[DFT-r2SCAN] Mo substituting for Al at the Σ5 (210)[001] symmetric tilt grain boundary in CsCl-type RuAl, substituting for Al 3.6 Å from the boundary plane, one solute atom per 1.19 nm² (remark: not checked against measurements): segregation energy from a substitutional site in bulk RuAl (negative if bound) = 0.40 eV
[DFT-r2SCAN] Ni substituting for Al at the coincidence interface of RuAl(110) with Ti-terminated TiN(111), substituting on the most open Al site, one solute atom per 1.64 nm², matched at 13:21 surface cells, rotated by 11.3°, TiN strained by 1.7% and -1.2% (remark: not checked against measurements; an idealized interface, with no sites tried inside the TiN): segregation energy from a substitutional site in bulk RuAl (negative if bound) = -0.31 eV